Within r2SCAN, SrCaMo2O8 (strontium calcium molybdenum oxide) (space group #82) is found to have an energy of formation of -2.80 eV per atom.

Pd3Si4 (palladium silicide) (space group #12) (biaxially strained by +1% in the (100) plane) was studied in PBEsol, where its density of states within about 0.2 eV of the Fermi level equals 0.327 states/eV per atom, its energy relative to the unstrained cell equals 2.198 meV/atom and its mean in-plane stress, positive in tension equals 2.261 GPa.

Within HSE06, stannite Ag2ZnSiSe4 (space group I-42m) (-0.5% biaxial strain in the (001) plane) is found to have a lattice constant a of 5.562 Å, a lattice constant c of 12.57 Å, a density of 5.339 g/cm³, a mean distance to the nearest neighbour of 2.406 Å, a shortest distance from Ag to its first shell of neighbours of 2.654 Å and a longest distance from Ag to its first shell of neighbours of 2.654 Å.

N3Cl (space group Cmc21) (at 4 GPa) was studied in DD-r²SCANH, where its theoretical band gap equals 4.82 eV.

Within PBEsol, intermetallic Mn3Fe2Co2 (space group #69) (ε_[001] = +2.4%, uniaxial) is found to have a density of states within about 0.2 eV of the Fermi level of 1.550 states/eV per atom, a spin polarisation near the Fermi level of 10.51 %, a largest spin moment on one atom of 2.270 μB, an energy relative to the unstrained cell of 5.669 meV/atom and a uniaxial stress, positive in tension of 7.317 GPa.

Within PBEsol, intermetallic Fe2CoPt2Ni3 (space group #47) (uniaxial [100] strain of -2.25%, laterally clamped) is found to have a density of states within about 0.2 eV of the Fermi level of 0.690 states/eV per atom, a spin polarisation near the Fermi level of -41.50 %, a largest spin moment on one atom of 2.885 μB, an energy relative to the unstrained cell of 6.779 meV/atom and a uniaxial stress, positive in tension of -7.745 GPa.

NbO2 (space group Fm-3m) was studied in PBEsol+DMFT, where its largest lasting moment of a d shell in the paramagnet equals 0.897 μB and its largest instantaneous moment of a d shell equals 1.481 μB.

Within PBEsol, intermetallic Cu5Co3PtNi (space group #99) is found to have a largest spin moment on one atom of 1.661 μB.

ScSiIO6 (space group #149) was studied in r2SCAN, where its volume equals 10.6 Å³ per atom.

TaAu5 (space group P4/mmm) (+1.5% uniaxial strain along [100]) was studied in PBEsol, where its volume equals 17.3 Å³ per atom.

AlGaSTeSe (space group #1) (-1.5% biaxial strain in (100), no Poisson relaxation) was studied in HSE06, where its theoretical band gap equals 2.87 eV.

Within PBEsol, La2MnIr4As3 (lanthanum manganese iridium arsenide) (space group #115) (remark: not the ground state) is found to have an energy of formation of -0.70 eV per atom.